Simulation summary

* HfFeIrGa [F-43m, cubic]: WC DOS near EF (about ±0.4 eV) 0.326 states/eV per atom
* delafossite AgScO₂ [R-3m, rhombohedral]: DFT-HSE06 electron effective mass m* 0.60 m_e
* Pd₂AlCu [P4/mmm, tetragonal], m/n superlattice, m = 1, n = 1: MS2 DOS near EF (about ±0.4 eV) 0.205 states/eV per atom
* Cr₄AsP [P4/mmm, tetragonal], m/n superlattice, m = 1, n = 1: DFT (LDA) (remark: not the ground state) cell volume per atom 13 Å³/atom
* NbPd [P4/nmm]: PET-MAD-S 1.6 (machine-learned potential) cell volume per atom 17 Å³/atom
* Sr₄Ag₄AsPBi₂ [P3m1, trigonal], m/n superlattice, m = 1, n = 1: PET-MAD-S 1.6 (machine-learned potential) cell volume per atom 27 Å³/atom
* Pt2Cu3Au3 [P2/m], 1 + 1 superlattice: r²SCAN+rVV10 (remark: doubtful: it includes the strain energy of another functional's geometry) formation enthalpy -0.1 eV atom⁻¹
* ScTaIr₂Sb₂ [Pmn2₁, orthorhombic]: PET-MAD-S 1.6 (machine-learned potential) arithmetic mean of the Voigt and Reuss shear moduli 62.47 GPa, VRH-averaged elastic modulus E 162.9 GPa, highest Γ-point phonon frequency of the simulation cell 249.6 cm^-1, ν (Hill average) 0.304, polycrystalline P-wave velocity 4.375 km s⁻¹, polycrystalline transverse sound velocity 2.322 km s⁻¹